Simulation summary

compound & space group & method & remark & formation enthalpy [eV atom⁻¹] \\
\hline
W₃Nb₃Co₇ & R3m & LAK & doubtful: it includes the strain energy of another functional's geometry & 0.27 \\
ZrNbSi2 & P21/m & PBE & doubtful: it includes the strain energy of another functional's geometry & -0.74 \\